Relaxed structures from a DFT study of Pt on Fe's site in Fe (Im-3m)

They can include metastable forms and reference structures, such as a clean host or a free molecule. Learned potentials proposed many of the starting structures, and made any amorphous part.

A periodic cell (Fe127Pt, net moment 285.5 μB), relaxed in RPBE:
128
Lattice="0 11.4422 0 11.4422 0 0 0 0 -11.4422" pbc="T T T"
Fe 1.473 1.474 -10.057
Fe 9.97 1.473 -10.057
Fe 1.474 9.97 -10.057
Fe 9.97 9.969 -10.057
Fe 4.298 1.435 -10.018
Fe 7.146 1.435 -10.018
Fe 1.435 4.297 -10.018
Fe 4.298 4.298 -10.019
Fe 7.145 4.298 -10.019
Fe 10.008 4.297 -10.018
Fe 1.435 7.145 -10.018
Fe 4.298 7.145 -10.019
Fe 7.145 7.145 -10.019
Fe 10.008 7.145 -10.018
Fe 4.298 10.008 -10.018
Fe 7.146 10.008 -10.018
Pt 0.001 0 -8.584
Fe 2.879 0 -8.584
Fe 5.722 0 -8.584
Fe 8.564 0 -8.584
Fe 0 2.879 -8.583
Fe 2.876 2.875 -8.584
Fe 5.722 2.867 -8.584
Fe 8.568 2.875 -8.583
Fe 0.001 5.721 -8.583
Fe 2.868 5.721 -8.584
Fe 5.722 5.721 -8.583
Fe 8.576 5.721 -8.583
Fe 0.001 8.564 -8.584
Fe 2.876 8.568 -8.584
Fe 5.722 8.575 -8.584
Fe 8.568 8.567 -8.583
Fe 4.298 1.435 -7.149
Fe 7.146 1.435 -7.149
Fe 1.474 1.473 -7.11
Fe 9.97 1.473 -7.11
Fe 1.435 4.297 -7.149
Fe 4.298 4.298 -7.148
Fe 7.145 4.298 -7.148
Fe 10.008 4.297 -7.149
Fe 1.435 7.145 -7.149
Fe 4.298 7.145 -7.148
Fe 7.145 7.145 -7.148
Fe 10.008 7.145 -7.149
Fe 1.474 9.969 -7.111
Fe 4.298 10.008 -7.149
Fe 7.146 10.008 -7.149
Fe 9.97 9.97 -7.11
Fe 0.001 0 -5.705
Fe 2.876 0 -5.708
Fe 5.722 0 -5.716
Fe 8.568 0 -5.709
Fe 0.001 2.875 -5.708
Fe 2.878 2.878 -5.706
Fe 5.722 2.869 -5.715
Fe 8.566 2.878 -5.706
Fe 0.001 5.721 -5.716
Fe 2.869 5.721 -5.715
Fe 5.722 5.721 -5.718
Fe 8.575 5.721 -5.715
Fe 0.001 8.567 -5.708
Fe 2.878 8.565 -5.706
Fe 5.722 8.574 -5.715
Fe 8.566 8.565 -5.706
Fe 1.435 1.435 -4.286
Fe 4.298 1.436 -4.286
Fe 7.145 1.436 -4.286
Fe 10.008 1.435 -4.286
Fe 1.436 4.298 -4.286
Fe 4.297 4.297 -4.287
Fe 7.146 4.297 -4.287
Fe 10.007 4.298 -4.286
Fe 1.436 7.145 -4.286
Fe 4.297 7.146 -4.287
Fe 7.146 7.146 -4.287
Fe 10.007 7.145 -4.286
Fe 1.435 10.008 -4.286
Fe 4.298 10.007 -4.286
Fe 7.145 10.007 -4.286
Fe 10.008 10.008 -4.286
Fe 0.001 0 -2.862
Fe 2.868 0 -2.862
Fe 5.722 0 -2.862
Fe 8.576 0 -2.862
Fe 0.001 2.868 -2.862
Fe 2.869 2.869 -2.862
Fe 5.722 2.865 -2.862
Fe 8.575 2.869 -2.862
Fe 0.001 5.721 -2.862
Fe 2.866 5.721 -2.862
Fe 5.722 5.721 -2.862
Fe 8.578 5.721 -2.862
Fe 0.001 8.575 -2.862
Fe 2.869 8.574 -2.862
Fe 5.722 8.578 -2.862
Fe 8.575 8.574 -2.862
Fe 1.435 1.435 -1.439
Fe 4.298 1.436 -1.439
Fe 7.145 1.436 -1.439
Fe 10.008 1.435 -1.439
Fe 1.436 4.298 -1.439
Fe 4.297 4.297 -1.438
Fe 7.146 4.297 -1.438
Fe 10.007 4.298 -1.439
Fe 1.436 7.145 -1.439
Fe 4.297 7.146 -1.438
Fe 7.146 7.146 -1.438
Fe 10.007 7.145 -1.439
Fe 1.435 10.008 -1.439
Fe 4.298 10.007 -1.439
Fe 7.145 10.007 -1.439
Fe 10.008 10.008 -1.439
Fe 0 0 -0.02
Fe 2.876 0.001 -0.017
Fe 5.722 0 -0.009
Fe 8.568 0 -0.016
Fe 0.001 2.875 -0.016
Fe 2.878 2.878 -0.019
Fe 5.722 2.869 -0.01
Fe 8.565 2.878 -0.019
Fe 0.001 5.721 -0.009
Fe 2.869 5.721 -0.01
Fe 5.722 5.721 -0.006
Fe 8.575 5.721 -0.009
Fe 0.001 8.567 -0.017
Fe 2.878 8.565 -0.019
Fe 5.722 8.574 -0.01
Fe 8.566 8.565 -0.019

A periodic cell (Fe127Pt, net moment 286 μB), relaxed in RPBE:
128
Lattice="0 11.4422 0 11.4422 0 0 0 0 -11.4422" pbc="T T T"
Fe 1.473 1.473 -10.054
Fe 9.97 1.473 -10.054
Fe 1.473 9.97 -10.054
Fe 9.97 9.97 -10.054
Fe 4.297 1.434 -10.016
Fe 7.145 1.434 -10.016
Fe 1.434 4.297 -10.016
Fe 4.297 4.297 -10.017
Fe 7.145 4.297 -10.017
Fe 10.008 4.297 -10.016
Fe 1.434 7.145 -10.016
Fe 4.297 7.145 -10.017
Fe 7.145 7.145 -10.017
Fe 10.008 7.145 -10.016
Fe 4.297 10.008 -10.016
Fe 7.145 10.008 -10.016
Pt 0 0 -8.582
Fe 2.878 0 -8.582
Fe 5.721 0 -8.582
Fe 8.565 0 -8.582
Fe 0 2.878 -8.582
Fe 2.875 2.875 -8.582
Fe 5.721 2.866 -8.582
Fe 8.567 2.875 -8.582
Fe 0 5.721 -8.582
Fe 2.866 5.721 -8.582
Fe 5.721 5.721 -8.582
Fe 8.576 5.721 -8.582
Fe 0 8.565 -8.582
Fe 2.875 8.567 -8.582
Fe 5.721 8.576 -8.582
Fe 8.567 8.567 -8.582
Fe 4.297 1.434 -7.147
Fe 7.145 1.434 -7.147
Fe 1.473 1.473 -7.109
Fe 9.97 1.473 -7.109
Fe 1.434 4.297 -7.147
Fe 4.297 4.297 -7.147
Fe 7.145 4.297 -7.147
Fe 10.008 4.297 -7.147
Fe 1.434 7.145 -7.147
Fe 4.297 7.145 -7.147
Fe 7.145 7.145 -7.147
Fe 10.008 7.145 -7.147
Fe 1.473 9.97 -7.109
Fe 4.297 10.008 -7.147
Fe 7.145 10.008 -7.147
Fe 9.97 9.97 -7.109
Fe 0 0 -5.704
Fe 2.875 0 -5.707
Fe 5.721 0 -5.715
Fe 8.567 0 -5.707
Fe 0 2.875 -5.707
Fe 2.877 2.877 -5.704
Fe 5.721 2.868 -5.714
Fe 8.565 2.877 -5.704
Fe 0 5.721 -5.715
Fe 2.868 5.721 -5.714
Fe 5.721 5.721 -5.717
Fe 8.574 5.721 -5.714
Fe 0 8.567 -5.707
Fe 2.877 8.565 -5.704
Fe 5.721 8.574 -5.714
Fe 8.565 8.565 -5.704
Fe 1.434 1.434 -4.285
Fe 4.297 1.435 -4.284
Fe 7.145 1.435 -4.284
Fe 10.008 1.434 -4.285
Fe 1.435 4.297 -4.284
Fe 4.296 4.296 -4.285
Fe 7.146 4.296 -4.285
Fe 10.007 4.297 -4.284
Fe 1.435 7.145 -4.284
Fe 4.296 7.146 -4.285
Fe 7.146 7.146 -4.285
Fe 10.007 7.145 -4.284
Fe 1.434 10.008 -4.285
Fe 4.297 10.007 -4.284
Fe 7.145 10.007 -4.284
Fe 10.008 10.008 -4.285
Fe 0 0 -2.861
Fe 2.866 0 -2.861
Fe 5.721 0 -2.861
Fe 8.576 0 -2.861
Fe 0 2.866 -2.861
Fe 2.868 2.868 -2.861
Fe 5.721 2.865 -2.861
Fe 8.574 2.868 -2.861
Fe 0 5.721 -2.861
Fe 2.865 5.721 -2.861
Fe 5.721 5.721 -2.861
Fe 8.578 5.721 -2.861
Fe 0 8.576 -2.861
Fe 2.868 8.574 -2.861
Fe 5.721 8.578 -2.861
Fe 8.574 8.574 -2.861
Fe 1.434 1.434 -1.436
Fe 4.297 1.435 -1.437
Fe 7.145 1.435 -1.437
Fe 10.008 1.434 -1.436
Fe 1.435 4.297 -1.437
Fe 4.296 4.296 -1.436
Fe 7.146 4.296 -1.436
Fe 10.007 4.297 -1.437
Fe 1.435 7.145 -1.437
Fe 4.296 7.146 -1.436
Fe 7.146 7.146 -1.436
Fe 10.007 7.145 -1.437
Fe 1.434 10.008 -1.436
Fe 4.297 10.007 -1.437
Fe 7.145 10.007 -1.437
Fe 10.008 10.008 -1.436
Fe 0 0 -0.017
Fe 2.875 0 -0.014
Fe 5.721 0 -0.006
Fe 8.567 0 -0.014
Fe 0 2.875 -0.014
Fe 2.877 2.877 -0.017
Fe 5.721 2.868 -0.007
Fe 8.565 2.877 -0.017
Fe 0 5.721 -0.006
Fe 2.868 5.721 -0.007
Fe 5.721 5.721 -0.004
Fe 8.574 5.721 -0.007
Fe 0 8.567 -0.014
Fe 2.877 8.565 -0.017
Fe 5.721 8.574 -0.007
Fe 8.565 8.565 -0.017

A periodic cell (Fe127Pt, net moment 268.4 μB), relaxed in PBEsol:
128
Lattice="0 11.1466 0 11.1466 0 0 0 0 -11.1466" pbc="T T T"
Fe 1.439 1.439 -9.799
Fe 4.186 1.397 -9.757
Fe 6.961 1.397 -9.757
Fe 9.707 1.439 -9.799
Fe 1.397 4.186 -9.757
Fe 4.185 4.185 -9.756
Fe 6.961 4.185 -9.756
Fe 9.75 4.186 -9.757
Fe 1.397 6.961 -9.757
Fe 4.185 6.961 -9.756
Fe 6.961 6.961 -9.756
Fe 9.75 6.961 -9.757
Fe 1.439 9.707 -9.799
Fe 4.186 9.75 -9.757
Fe 6.961 9.75 -9.757
Fe 9.707 9.707 -9.799
Pt 0 0 -8.36
Fe 2.798 0 -8.36
Fe 5.573 0 -8.36
Fe 8.348 0 -8.36
Fe 0 2.798 -8.36
Fe 2.8 2.8 -8.36
Fe 5.573 2.79 -8.36
Fe 8.346 2.8 -8.36
Fe 0 5.573 -8.36
Fe 2.79 5.573 -8.36
Fe 5.573 5.573 -8.36
Fe 8.356 5.573 -8.36
Fe 0 8.348 -8.36
Fe 2.8 8.346 -8.36
Fe 8.346 8.346 -8.36
Fe 5.573 8.356 -8.36
Fe 4.186 1.397 -6.963
Fe 6.961 1.397 -6.963
Fe 1.397 4.186 -6.963
Fe 4.185 4.185 -6.963
Fe 6.961 4.185 -6.963
Fe 9.75 4.186 -6.963
Fe 1.397 6.961 -6.963
Fe 4.185 6.961 -6.963
Fe 6.961 6.961 -6.963
Fe 9.75 6.961 -6.963
Fe 4.186 9.75 -6.963
Fe 6.961 9.75 -6.963
Fe 1.439 1.439 -6.921
Fe 9.707 1.439 -6.921
Fe 1.439 9.707 -6.921
Fe 9.707 9.707 -6.921
Fe 0 0 -5.562
Fe 2.8 0 -5.56
Fe 5.573 0 -5.57
Fe 8.346 0 -5.56
Fe 0 2.8 -5.56
Fe 2.802 2.802 -5.558
Fe 5.573 2.791 -5.569
Fe 8.344 2.802 -5.558
Fe 0 5.573 -5.57
Fe 2.791 5.573 -5.569
Fe 5.573 5.573 -5.571
Fe 8.355 5.573 -5.569
Fe 0 8.346 -5.56
Fe 2.802 8.344 -5.558
Fe 8.344 8.344 -5.558
Fe 5.573 8.355 -5.569
Fe 1.397 1.397 -4.174
Fe 4.185 1.396 -4.175
Fe 6.961 1.396 -4.175
Fe 9.75 1.397 -4.174
Fe 1.396 4.185 -4.175
Fe 4.184 4.184 -4.176
Fe 6.962 4.184 -4.176
Fe 9.75 4.185 -4.175
Fe 1.396 6.961 -4.175
Fe 4.184 6.962 -4.176
Fe 6.962 6.962 -4.176
Fe 9.75 6.961 -4.175
Fe 1.397 9.75 -4.174
Fe 9.75 9.75 -4.174
Fe 4.185 9.75 -4.175
Fe 6.961 9.75 -4.175
Fe 0 0 -2.787
Fe 2.79 0 -2.787
Fe 5.573 0 -2.787
Fe 8.356 0 -2.787
Fe 0 2.79 -2.787
Fe 2.791 2.791 -2.787
Fe 5.573 2.789 -2.787
Fe 8.355 2.791 -2.787
Fe 0 5.573 -2.787
Fe 2.789 5.573 -2.787
Fe 5.573 5.573 -2.787
Fe 8.358 5.573 -2.787
Fe 0 8.356 -2.787
Fe 2.791 8.355 -2.787
Fe 5.573 8.358 -2.787
Fe 8.355 8.355 -2.787
Fe 1.397 1.397 -1.399
Fe 4.185 1.396 -1.398
Fe 6.961 1.396 -1.398
Fe 9.75 1.397 -1.399
Fe 1.396 4.185 -1.398
Fe 4.184 4.184 -1.398
Fe 6.962 4.184 -1.398
Fe 9.75 4.185 -1.398
Fe 1.396 6.961 -1.398
Fe 4.184 6.962 -1.398
Fe 6.962 6.962 -1.398
Fe 9.75 6.961 -1.398
Fe 1.397 9.75 -1.399
Fe 9.75 9.75 -1.399
Fe 4.185 9.75 -1.398
Fe 6.961 9.75 -1.398
Fe 0 0 -0.012
Fe 2.8 0 -0.013
Fe 5.573 0 -0.004
Fe 8.346 0 -0.013
Fe 0 2.8 -0.013
Fe 2.802 2.802 -0.016
Fe 5.573 2.791 -0.005
Fe 8.344 2.802 -0.016
Fe 0 5.573 -0.004
Fe 2.791 5.573 -0.005
Fe 5.573 5.573 -0.002
Fe 8.355 5.573 -0.005
Fe 0 8.346 -0.013
Fe 2.802 8.344 -0.016
Fe 8.344 8.344 -0.016
Fe 5.573 8.355 -0.005
